Simulation summary

When a Ga atom (neighbours O at 1.82, 1.87 and 1.92 Å; H at 1.62 Å; nearest metal In at 2.96 Å; 1.62 Å from the defect) at an O vacancy holding one H (charge +1; as H on metal; the missing O was bonded to 3 In and 1 Ga; nearest metals Ga at 1.7 Å, In at 2.4 Å, In at 2.4 Å, In at 2.8 Å and Zn at 3.5 Å) in a-InGaZnO (In:Ga:Zn = 5:1:6) is calculated with LAK ΔSCF on r²SCAN geometries (remark: not checked against measurements; a learned potential made the glass; without the cell's charged background, about 0.2 eV higher per unit of positive charge), the gallium 2p core-level binding energy minus its mean value in the film without defects is -0.10 eV.
When the point defect Ga_P in zincblende GaP [F-43m] (charge 0, spin 1, about C3v symmetry, nucleus: Ga with 3 P at 2.33 to 2.36 Å and 1 Ga at 2.50 Å, 2.5 Å from the atom with the most spin, mean of 3 alike) is calculated with PBEsol on HSE06 geometries (remark: the ground state is unsure; the isotropic part lacks core polarization), the A_iso(⁶⁹Ga) is 158 MHz and the b(⁶⁹Ga) (axial hf term, A∥ = a + 2b) is 26.5 MHz.
When a Mg_Hf-Ta_Hf pair in HfO2 [Pca21] (lowest formation energy configuration for each q) is calculated with hybrid DFT (HSE06) (remark: not checked against measurements), the ΔV_rel (q = -2, E_F = E_V) is 1.4 Å^3 and the Ω_rel for q = -2 with E_F at the conduction-band minimum is -1.4 Å^3.
When a Sc_Ga-N_i pair in alpha-GaN (spin magnetic moments of 1 and 2 μB in charge states +2 and +1, respectively) is calculated with DFT (r2SCAN) (remark: one charge would lose its carrier to a band; this method missed its lab check), the (+2/+1) charge transition level above the VBM is -0.03 eV and the (+2/+1) charge transition level below the CBM is 2.40 eV.
We ran PBEsol on HSE06 geometries on a Li_Al-Ti_Al pair in w-AlN (charge -2, spin 1/2, about Cs symmetry, nucleus: N with 2 Al at 1.82 Å, 1 Ti at 1.86 Å and 1 Li at 2.08 Å, 1.86 Å from the atom with the most spin) and found that its isotropic hyperfine parameter A_iso of ¹⁴N is -3.45 MHz, its ¹⁴N anisotropic hyperfine constant b (A∥ = a + 2b) is -0.55 MHz, its ¹⁴N nuclear quadrupole coupling constant is -0.86 MHz and its ∫(ρ↑ − ρ↓) dV over the atom's Voronoi cell is -0.016 electrons.
We ran RPBE//rev-vdW-DF2 on the reaction Si3H8* → SiH3SiH2* + SiH3* on Ni/Si-terminated NiSi(111) precovered with 1.9 (Cp) per nm² (1.54 nm² surface supercell) (remark: not checked against measurements) and found that its ΔE_rxn (species adsorbed separately) is -1.51 eV.
We ran ωB97X-D3(BJ) on gaseous BH(iPr)2⁺ (doublet, cation of: diisopropylborane) and found that its central atom–ligand distance d(B–H) is 1.185 Å, its shortest B–C bond length (central atom to ligand) is 1.608 Å, its longest B–C distance from the central atom to a ligand is 1.621 Å, its θ_C-B-C is 110 °, its smallest C–B–H bond angle is 125 ° and its largest angle subtended at B by C and H is 126 °.
When the aqueous conversion of [Sn(C2H3N3)2(H2O)3]²⁺ (roughly square pyramidal, singlet, ligand bound by 2 ring N, protonated at ring N ×2) to [Sn(C2H3N3)2(H2O)2]²⁺ (seesaw, singlet, ligand bound by 2 ring N, protonated at ring N ×2) (balanced by liquid water; ligand, in any protonation state: 1,2,4-triazole) is calculated with LC-ωPBE-D3(BJ)/SMD//B3LYP-D4 with no outer waters (remark: not checked against measurements), the change in standard Gibbs free energy at 25 °C is -10.9 kJ/mol.
When the polar Pca2₁ phase of Hf0.5Zr0.5O2 with 6.25 cat.% Zn and 6.25 cat.% W (unstressed, disorder represented by a single Hf14Zr14Zn2W2O64 quasirandom cell) is calculated with r²SCAN+rVV10 (remark: not checked against measurements), the bulk modulus (Voigt–Reuss–Hill average) is 200 GPa and the Hill shear modulus, G_H is 103 GPa.
When an In atom (bonded to 5 O; 2.51 Å from the defect) (the lower in coupling of 2 such) at interstitial H (charge -1; as H on metal; nearest metals In at 1.9 Å, In at 2.5 Å, In at 2.5 Å, Zn at 2.5 Å and Ga at 2.7 Å) in a-InGaZnO (In:Ga:Zn = 2:1:3) is calculated with HSE06 on r²SCAN geometries (remark: such values missed their lab check, which had only other elements; a learned potential made the glass; usually not the lowest form at this charge; the sign means little, as η is near 1), the ¹¹⁵In C_Q is -109 MHz.
We ran DFT (r2SCAN) on an O atom (bonded to 1 In and 2 Ga; 3.22 Å from the defect) at an O vacancy (charge +2; the missing O was bonded to 2 In and 2 Ga; nearest metals Ga at 2.1 Å, In at 2.3 Å, Ga at 2.4 Å, In at 2.7 Å and Ga at 3.3 Å) in a-InGaZnO (In:Ga:Zn = 2:3:1) (remark: not checked against measurements; a learned potential made the glass; without the cell's charged background, about 0.2 eV higher per unit of positive charge; with the core hole its sign may differ) and found that its initial-state O 1s core-level binding energy shift relative to the O average in the defect-free film is 0.29 eV and its initial-state ΔBE(O 1s) vs. the same atom without the defect is 0.35 eV.
When zinc blende Al0.67Sc0.33N with Zn on 2.08% of the cation sites and Ti on 2.08% of the cation sites (stress-free, one quasi-random Al30Sc16TiZnN48 cell) is calculated with DFT (r2SCAN) (remark: not checked against measurements), the a-axis length is 4.546 Å.